At the SCAN+rVV10 level, Mg5ZnSe2Te4 (space group P3m1) shows a computed smallest direct gap of 1.943 eV.
At the HSE06 hybrid DFT level, Cd3HgSe3Te (space group P3m1) (on the lattice of HgZn3Se3Te) shows a computed smallest direct gap of 0.658 eV.
At the HISS level, GeIO6Sc (space group P312) (on the lattice of ScPbIO6) shows a computed smallest direct gap of 4.405 eV.
According to PBE0-1/3, Cd4Mg2SSe3Te2 (space group C2) has a computed smallest direct gap of 2.888 eV.
According to WC, HgCd5S3Se3 (space group P3m1) has a computed smallest direct gap of 0.373 eV.
According to r2SCAN meta-GGA, HfIn2O5 (space group Cmcm) has a computed smallest direct gap of 3.164 eV.
At the DFT-LDA level, Mg2AsP7 (space group P1) (+1% biaxial strain in the (001) plane) shows a computed smallest direct gap of 0.411 eV.
At the HSE03 level, BaCCaF2O3 (space group P6_3/mmc) shows a computed smallest direct gap of 6.619 eV.